Simulation summary

formula	system	theory	remark	vertical level above valence band of amorphous InGaZnO4 (charge +1 to +2) [eV]	relaxation energy after the vertical transition (charge +1 to +2) [eV]	mass-weighted displacement ΔQ between the charge states (+2/+1) [amu^½ Å]
O vacancy near the amorphous HfO₂/amorphous InGaZnO₄ interface	at a depth of 2.4 Å in amorphous InGaZnO₄ from interface 1, with 1 Ga, 2 In and 1 Zn nearest neighbors	DFT-HSE06	one site in one model; one charge is only metastable; the glass itself may hold the carrier; includes a wider rearrangement of the stack; not converged with the cell's size; a lower structure may be missing; this method missed its lab check; includes rebonding	1.51	2.07	25.7